DFT results

r2SCAN+rVV10 predicts that the δ-NbN(100)/Bi₂Se₃O₁₀(110) interface has a closest atomic contact across the interface of 2.00 angstrom and an interface dipole (ID) of -0.215 eV.
r2SCAN+rVV10 gives the ZnV₂O₆(001)/Si(111) interface, fit 3 a closest atomic contact across the interface of 1.64 angstrom.
r2SCAN+rVV10 gives the MoSi₂(110)/Ba₂NF(0001) interface a closest atomic contact across the interface of 2.17 angstrom and an interface dipole (ID) of 1.36 eV.
r2SCAN+rVV10 gives the LaSe(100)/Ag₂SiS₃(001) interface a closest atomic contact across the interface of 2.83 angstrom and an interface dipole (ID) of -1.17 eV.